formula  symmetry  system  method  result
orthorhombic MgZnF₄  Cmmm, orthorhombic  -  SevenNet-l3i5 (machine-learned potential)  volume 11.8 Å³/atom
hcp Ag  -  -  LDA  density of states within about 0.2 eV of the Fermi level 0.290 states/eV per atom; mean Fermi velocity 12.88 10⁵ m/s
trigonal TiCrSb₂  P-3m1, trigonal  (11-20)-oriented surface, 4.0 Å thick film  PET-OMat-S (machine-learned potential)  surface energy 0.79 J/m2
trigonal TaWS₃Se  P3m1, trigonal  neutral point defect V_{W}, supercell size: 24 atoms  r2SCAN+D3(BJ)  mean outward shift of the defect site's first shell of neighbours 0.026 Å; largest shift of a host atom 0.145 Å